DFT results

PBEsol ΔSCF on r2SCAN+rVV10 geometries run on clean NiSi(010) (Pnma setting, b the shortest axis), surface Ni atom (bonded to 3 Si, and to N of the adsorbate; 0.2 Å above the adsorbate-free surface's top heavy atom) beside reacted NF3 (split into N (on Ni and Si) and 3 × F (on Si)), coverage 0.89 per nm² (remark: its lab check passed, but had no case like this; the thin slab distorts; the surface is metastable, as it has a lower form; other products may be lower) finished: core-level Ni 2p3/2 binding-energy shift (relative to the substrate's own line) = -1.09 eV